DFT results

Within WC, CuIn₃Y₄ (space group Im3̄m) is found to have a DOS within ~0.4 eV of E_F of 0.738 states/eV per atom.
Within r²SCAN, the Sn_Al defect in AlAsIn₂Sb₂ (space group P3m1) (substitution level 1/4) is found to have a DOS within ~0.4 eV of E_F of 0.098 states/eV per atom.
Within r²SCAN, the Sb_Te defect in Cd₄Se₃Te (space group P4/mmm) (substitution level 1/4) is found to have a DOS within ~0.4 eV of E_F of 0.269 states/eV per atom.
CrP₂Se₈V (space group C2) was studied in LDA, where its DOS within ~0.4 eV of E_F equals 0.398 states/eV per atom, its spin polarisation in the vicinity of the Fermi level equals 64.19 % and its highest spin magnetic moment among all atomic sites equals 3.040 Bohr magnetons.
Within SCAN, the Ta_Nb defect in NbTe₄W (space group P6̄m2) (25% Ta substitution) (remark: doubtful: the cells may differ in a second way, such as a distortion that only some of them made, so their differences needn't come from the stated change) is found to have a DOS within ~0.4 eV of E_F of 0.412 states/eV per atom.
TaW₆ (space group Fmmm) was studied in r²SCAN (remark: doubtful: the average over energy may be far from the value at the Fermi level itself, and can even change the other way), where its DOS within ~0.4 eV of E_F equals 0.407 states/eV per atom.
Within vdW-DF-C09, GeSi₇ (space group R3) is found to have a DOS within ~0.4 eV of E_F of 0.125 states/eV per atom.
The Hᵢ⁰ defect in B27 SiTi (32-atom host supercell) was studied in GGA-PBEsol, where its DOS within ~0.4 eV of E_F equals 0.397 states/eV per atom.
The V_Hf⁰ defect in delta-HfN (32-atom host supercell) was studied in LDA, where its DOS within ~0.4 eV of E_F equals 0.279 states/eV per atom.
Within rVV10, N substituting for C (site 5 of 5) in Sn6C5Ge (space group P3m1) (1 in 15) is found to have a DOS within ~0.4 eV of E_F of 0.266 states/eV per atom.
The Pt_Au defect in A15 AuNb₃ (substitution level 1/8) was studied in AM05, where its DOS within ~0.4 eV of E_F equals 1.133 states/eV per atom.
The C_B defect in AlB₂Fe₂ (space group Cmmm) (25% C substitution) was studied in GGA-PBEsol (remark: doubtful: the average over energy may be far from the value at the Fermi level itself, and can even change the other way), where its DOS within ~0.4 eV of E_F equals 0.468 states/eV per atom.